Computed values

| Formula | Space group | Theory | Mean distance from Al to its 8 nearest neighbours [Å] |
|---|---|---|---|
| AlCuGa$_{2}$Ir$_{4}$ | Amm2 | DFT-r2SCAN | 2.595 |
| Fe9AlGa2 | Immm | DFT-PBEsol | 2.455 |